First-principles data

Q: What does r2SCAN give for ScPd2Al in P4/mmm?
A: The Sc-3d N(E_F) per eV per Sc atom is 0.66, the Pd-4d N(E_F) per eV per Pd atom is 0.21 and the Al-3p N(E_F) per eV per Al atom is 0.31.

Q: What does r²SCAN+rVV10 give for anti-CdCl2-type diyttrium carbide?
A: The Y-4d N(E_F) per eV per Y atom is 0.51 and the C-2p N(E_F) per eV per C atom is 0.065.